Calculated properties

Calculations on the recoil ejection of CuCl from the surface of (111) surface of copper, initially bare, with 4.6 chlorine atoms added per square nanometer (kick along the outward normal to the group CuCl as a whole with ligands that it shared with its neighbours, which has 9 Cu-Cu and 2 Cl-Cu bonds to the surface and whose Cu lies 1.82 Å below the highest atom, 0.66 nm² cell at 0 K, one trajectory after a recoil of 5.135 eV) with r2SCAN molecular dynamics yield a ΔE_pot at 16.71 fs of 0.57 eV, a ΔE_pot at 34.4 fs of 1.26 eV, a ΔE_pot at 56.17 fs of 2.10 eV, a ΔE_pot at 79.01 fs of 2.92 eV, a ΔE_pot at 106.93 fs of 3.73 eV and a ΔE_pot at 142.66 fs of 4.05 eV. Calculations on the recoil ejection of TiO from the surface of O-modified TiN(100) (1.4 O nm⁻² added to the bare surface) (COM kick to TiO along the outward normal, E_recoil = 7.891 eV, 5 Ti-N bonds to slab, group's Ti at depth 1.66 Å from topmost atom, A_cell = 0.71 nm², T = 0 K, one run) with r2SCAN molecular dynamics yield a ΔE_pot at 167.54 fs of 7.15 eV. With r2SCAN molecular dynamics, we obtain for one impact of a neutral 48 eV Ar atom on graphite(0001) surface (incidence: normal, impact parameters: 0.08 Å and 1.36 Å (two first-layer C atoms), slab temperature: 0 K, depth origin: topmost host atom, positive downward) (remark: one trajectory, not a mean) a ΔE_pot at 38.5 fs of 36.20 eV, a ΔE_pot at 80.7 fs of 27.02 eV, a ΔE_pot at 93.7 fs of 25.62 eV, a ΔE_pot at 105.2 fs of 23.52 eV, a ΔE_pot at 125.3 fs of 21.43 eV and a ΔE_pot at 135.3 fs of 17.22 eV. With r2SCAN molecular dynamics, we obtain for the recoil ejection of SiCl from the surface of Cl-passivated Si(111) (one Cl per top-layer Si) (recoil: 8.435 eV to whole SiCl, direction: outward normal, Si-Si bonds to surface: 3, depth of group's Si below highest atom: 2.06 Å, cell: 1.15 nm², temperature: 0 K, one trajectory) a ΔE_pot at 10.17 fs of 0.83 eV, a ΔE_pot at 21.46 fs of 2.55 eV, a ΔE_pot at 36.68 fs of 4.57 eV, a ΔE_pot at 53.64 fs of 5.83 eV, a ΔE_pot at 78.43 fs of 6.30 eV and a ΔE_pot at 106.38 fs of 7.07 eV. With r2SCAN molecular dynamics, we obtain for one impact of a neutral 25 eV Ar atom on rearranged form of amorphous SiO2 with F (incident along the normal, aimed at a point 0.1 Å from the middle of the widest gap between the top atoms, on a line that passes 1.84 Å from F 0.5 Å below the top and 1.56 Å from O 1.2 Å below the top, slab at 0 K, depths below the host's highest atom, negative above it) (remark: the total energy wasn't well conserved; one trajectory, not a mean; a learned potential made the glass) a ΔE_pot at 482.4 fs of 9.60 eV and a ΔE_pot at 524.4 fs of 8.90 eV. With r2SCAN molecular dynamics, we obtain for one impact of a neutral 25 eV He atom on bare W(100) (incident along the normal, on a line that passes 1.18 Å from W at the top and 1.37 Å from W 1.5 Å below the top, slab at 0 K, depths below the host's highest atom, negative above it) (remark: one trajectory, not a mean) a ΔE_pot at 53.3 fs of 1.78 eV, a ΔE_pot at 94 fs of 2.11 eV and a ΔE_pot at 136 fs of 2.18 eV. Calculations on one impact of a neutral 15 eV Ar atom on fluorinated monoclinic HfO2(-111), with 18.3 F per nm² (incident along the normal, aimed at a point 0.1 Å from the highest atom, which is F, on a line that passes 0.08 Å from F 1.8 Å above the top and 0.69 Å from Hf at the top, slab at 0 K, depths below the host's highest atom, negative above it) with r2SCAN molecular dynamics (remark: the total energy wasn't well conserved; one trajectory, not a mean) yield a ΔE_pot at 108.1 fs of 8.19 eV and a ΔE_pot at 150.1 fs of 8.44 eV. With r2SCAN molecular dynamics, we obtain for the recoil ejection of NH from the surface of β-Si3N4(0001) with 6.0 F and 6.0 NH per nm² (COM kick to NH along the outward normal, E_recoil = 12.06 eV, 2 N-Si bonds to slab, group's N at depth 1.32 Å from topmost atom, A_cell = 1.50 nm², T = 0 K, one run) a ΔE_pot at 4.46 fs of 2.22 eV, a ΔE_pot at 9.73 fs of 5.75 eV, a ΔE_pot at 16.45 fs of 7.02 eV, a ΔE_pot at 24.87 fs of 7.53 eV, a ΔE_pot at 35.13 fs of 8.96 eV and a ΔE_pot at 47.59 fs of 9.63 eV. With r2SCAN molecular dynamics, we obtain for one impact of a neutral 6.8 eV Xe atom on pristine Pt(111) (polar angle of incidence 30°, impact parameters of 1.34 Å and 1.09 Å with respect to two first-layer Pt atoms, surface temperature 0 K, depth counted downward from the top host atom) (remark: one trajectory, not a mean) a ΔE_pot at 395.5 fs of 1.36 eV. Calculations on the recoil ejection of N from the surface of pristine (10-10) facet of AlN (kick 25° from the outward normal at a random open azimuth to the N atom, which has 3 N-Al bonds to the surface and is outermost, 0.93 nm² cell at 0 K, one trajectory after a recoil of 10.47 eV) with r2SCAN molecular dynamics yield a ΔE_pot at 5.4 fs of 1.91 eV, a ΔE_pot at 10.84 fs of 4.94 eV, a ΔE_pot at 18.17 fs of 7.15 eV, a ΔE_pot at 27.54 fs of 8.06 eV, a ΔE_pot at 38.91 fs of 8.69 eV and a ΔE_pot at 54.6 fs of 8.90 eV. Calculations on one impact of a neutral 25 eV Ar atom on clean Si0.5Ge0.5(100)-p(2×2) surface with buckled dimers (normal impact, in-plane distance from the aim point 0.80 Å for outermost-layer Ge and 1.81 Å for Ge at depth 1.5 Å, sample at 0 K, depths referenced to the topmost host atom, negative outward) with r2SCAN molecular dynamics (remark: one trajectory, not a mean) yield a ΔE_pot at 226.4 fs of 13.21 eV. Calculations on the recoil ejection of O from the surface of pristine (100) facet of NiO (7.579 eV O recoil perpendicular to and away from the surface, outermost site, 5 O–Ni surface bonds, cell area 1.38 nm², 0 K, one run) with r2SCAN molecular dynamics yield a ΔE_pot at 67.01 fs of 6.59 eV and a ΔE_pot at 88.01 fs of 6.73 eV. With r2SCAN molecular dynamics, we obtain for the recoil ejection of Cl from the surface of initially bare Ru(0001), then modified (added Cl: 4.0 per nm²) (kick along the outward normal to the Cl atom, which has 3 Cl-Ru bonds to the surface and is outermost, 0.76 nm² cell at 0 K, one trajectory after a recoil of 4.087 eV) a ΔE_pot at 12.94 fs of 0.77 eV, a ΔE_pot at 24.23 fs of 1.63 eV, a ΔE_pot at 40.61 fs of 2.48 eV, a ΔE_pot at 61.39 fs of 3.06 eV and a ΔE_pot at 82.69 fs of 3.32 eV. With r2SCAN molecular dynamics, we obtain for one impact of a neutral 25 eV He atom on monolayer MoS2 (incidence: normal, impact parameters: 1.44 Å and 1.89 Å (two first-layer S atoms), slab temperature: 0 K, depth origin: topmost host atom, positive downward) (remark: one trajectory, not a mean) a ΔE_pot at 10.3 fs of 6.43 eV, a ΔE_pot at 12.5 fs of 6.77 eV, a ΔE_pot at 17 fs of 6.59 eV, a ΔE_pot at 21.3 fs of 2.88 eV, a ΔE_pot at 23.2 fs of 1.19 eV and a ΔE_pot at 27.1 fs of 0.45 eV. With r2SCAN molecular dynamics, we obtain for the recoil ejection of Mo from the surface of Mo(110), with half a layer of O in threefold hollows (2×1) (kick along the outward normal to the Mo atom, which has 10 Mo-Mo and 1 Mo-O bonds to the surface and lies 1.20 Å below the highest atom, 1.12 nm² cell at 0 K, one trajectory after a recoil of 9.246 eV) a ΔE_pot at 122.28 fs of 7.18 eV, a ΔE_pot at 161.28 fs of 7.52 eV, a ΔE_pot at 206.28 fs of 7.78 eV and a ΔE_pot at 260.28 fs of 7.54 eV.